Simulation summary

AgBO₂ in P2₁/c | TASK | theoretical TASK lowest direct band gap minus fundamental band gap: 0.00 eV
β-B2O3 in Cmc21 | TASK | theoretical TASK lowest direct band gap minus fundamental band gap: 0.19 eV
MgCN₂ in C2/m | TASK | theoretical TASK lowest direct band gap minus fundamental band gap: 0.00 eV
LiBS₃ in Aea2 | TASK | theoretical TASK lowest direct band gap minus fundamental band gap: 0.00 eV
Cs₂MgSiO₄ in I4̄ | TASK | theoretical TASK lowest direct band gap minus fundamental band gap: 0.21 eV
YZrF7 in P21 | TASK | theoretical TASK lowest direct band gap minus fundamental band gap: 0.00 eV
Li₂BaGeS₄ in I4̄2m | TASK | theoretical TASK lowest direct band gap minus fundamental band gap: 0.00 eV
Ra₂YPaO₆ in P4/mnc | TASK | theoretical TASK lowest direct band gap minus fundamental band gap: 0.00 eV